DFT results

At the LDA level, AlN:Ti,C (rock salt, Ti cation fraction 8.33%, C anion fraction 8.33%) (stress-free, one quasi-random Al44Ti4C4N44 cell) (remark: the same calculation in HSE06 missed its lab check) shows a calculated energy band gap (counting any defect levels) of 1.19 eV.

At the HSE06 on r2SCAN+rVV10 geometries level, polar orthorhombic ZrO<sub>2</sub> (space group 29) with cation-site Be at 3.12% and compensating O vacancies on 1.56% of the O sublattice ((111) film at +2% biaxial strain, one quasi-random Zr31BeO63 cell, uniform polarization reversal with oxygen crossing the cation planes, through Pbcm) shows a calculated energy band gap (at the transition state) of 4.67 eV.